Q: What does HISS give for HfO6SiZn2 (R3)?
A: The lowest zone-center optical phonon frequency (negative if imaginary) is 64.69 cm^-1.

Task: estimate the DFT (r2SCAN) result for F2O6ScSe2Y (Pm) (+1.6% biaxial strain in (010), no Poisson relaxation) (remark: doubtful).
Answer: electron effective mass 2.09 m_0

Q: What does MACE-MPA-0 (machine-learned potential) give for ErPSe4 (I4_1/amd) (remark: doubtful: it relaxed to a cell whose proportions differ from the given one's by over 8%)?
A: The bulk modulus B is 28 GPa.

Q: What does DFT (PBEsol) give for CCdN2 (I-42d) (remark: without LO-TO splitting)?
A: The highest Γ-point phonon frequency is 2086 cm^-1.